Simulation summary

Calculations on Mo(CO)6 adsorbed on a full inhibitor layer of bis(dimethylamino)dimethylsilane (bound by SiMe2(NMe2)2 + H* → SiC4H12N* + C2H7N; 2.1 per nm²) on a-SiO2 (4.1 OH/nm²) (1.45 nm² cell) with r²SCAN+rVV10 (remark: one patch of a glass that a learned potential made; the slab has a lower form) yield a minimum adsorbate–surface O–O distance of 2.83 Å, a precursor Mo height above the top non-hydrogen atom of the undisturbed layer of 1.3 Å and a net Bader charge on the adsorbed molecule of -0.03 e.